{"compound": "AlAgAu2", "space_group": "P4/mmm", "system": "neutral Ag antisite on the Au site (Ag_Au), 32-atom host supercell, chemical potentials taken from the elemental phases", "method": "AM05", "remark": "doubtful: it includes the strain energy of another functional's geometry", "formation energy [eV]": 0.31}
{"compound": "CdSnO3", "space_group": "P21/m", "experimental value": "CdSnO3 (phase not stated): bulk modulus = 185 GPa", "method": "PBEsol", "bulk modulus B0 [GPa]": 109}
{"compound": "PdPtMgGe", "space_group": "F-43m", "method": "GAM", "electronic density of states near the Fermi level (within about 0.4 eV) [states/eV per atom]": 0.448}
{"compound": "Ga2CuPt4La", "space_group": "R-3m", "system": "Zn substituting for Ga (Zn_Ga), 25% Zn substitution", "method": "SG4", "electronic density of states near the Fermi level (within about 0.4 eV) [states/eV per atom]": 0.435}
{"compound": "Ti2V2C3", "space_group": "C2/m", "system": "(010) surface, 6.0 Å film", "method": "r2SCAN", "electronic density of states near the Fermi level (within about 0.2 eV) [states/eV per atom]": 0.540, "spin polarization near EF [%]": 33.08, "maximum site-projected spin moment [Bohr magnetons]": 1.185}
{"compound": "potassium hexachloromanganate(IV) (K2MnCl6)", "space_group": "Fm-3m", "system": "S substituting for Cl (S_Cl), on 1 of 24 sublattice sites", "method": "r2SCAN", "unit cell dimension a [Å]": 9.675, "mean shortest interatomic distance from the doping site [Å]": 2.251, "lattice volume change on a per-atom basis [%]": 0.049}
{"compound": "Mo3Al8", "space_group": "C2/m", "system": "Fe substituting for Mo (12-fold site), 1 in 9", "method": "HSE06", "electronic density of states near the Fermi level (within about 0.4 eV) [states/eV per atom]": 0.077, "spin polarization near EF [%]": 17.13, "total magnetization of the cell [Bohr magnetons]": 1.996, "maximum site-projected spin moment [Bohr magnetons]": 2.615}
{"compound": "Pt8LaCa3", "space_group": "Cm", "system": "Sr substituting for Ca (Sr_Ca) (next to 4 Ca and 12 Pt), on 1 of 9 sublattice sites", "method": "r2SCAN", "electronic density of states near the Fermi level (within about 0.4 eV) [states/eV per atom]": 0.566}
{"compound": "Zn3Cu2Au3", "space_group": "P-62m", "system": "Pd substituting for Au (Pd_Au), on 1 of 9 sublattice sites", "method": "r2SCAN", "electronic density of states near the Fermi level (within about 0.4 eV) [states/eV per atom]": 0.296}
{"compound": "NbPtCu4", "space_group": "F-43m", "system": "neutral Cu vacancy, 24-atom cell, from the pure elements", "method": "r2SCAN", "formation energy [eV]": 0.69}
{"compound": "Al3AgMn2", "space_group": "P4/mmm", "system": "neutral Ag antisite on the Al site (Ag_Al) (next to 4 Ag, 4 Al and 4 Mn), periodic cell with 24 atoms", "method": "PBEsol+DMFT", "maximum dynamically screened moment of a d shell in the paramagnetic state [Bohr magnetons]": 2.649, "largest instantaneous d-shell magnetic moment [Bohr magnetons]": 3.027}
{"compound": "Hf4SbAs2P", "space_group": "P-6m2", "method": "r2SCAN", "unit cell dimension a [Å]": 3.807, "lattice parameter c [Å]": 12.92, "crystal density [g/cm^3]": 10.40, "⟨dNN⟩ [Å]": 2.687, "smallest interatomic separation [Å]": 2.638}
{"compound": "hexagonal tungsten carbide", "method": "optB88-vdW", "electronic density of states near the Fermi level (within about 0.4 eV) [states/eV per atom]": 0.161}
{"compound": "Pt2SSe3", "space_group": "P3m1", "method": "rev-vdW-DF2", "electronic density of states near the Fermi level (within about 0.4 eV) [states/eV per atom]": 0.269}
{"compound": "Sn3S4Se2", "system": "neutral vacancy on the Se sublattice (V_Se) in a sheet, periodic cell with 27 atoms", "method": "LDA", "E_vac − E_VBM [eV]": 6.02}
{"compound": "rock-salt SnSe", "space_group": "Fm-3m", "system": "Ta substituting for Sn, 1 in 16", "method": "r2SCAN+rVV10", "remark": "doubtful: the moment doesn't fit the electron count, so bands are partly filled on this k-mesh", "total magnetization of the cell [Bohr magnetons]": 2.098, "maximum site-projected spin moment [Bohr magnetons]": 1.246}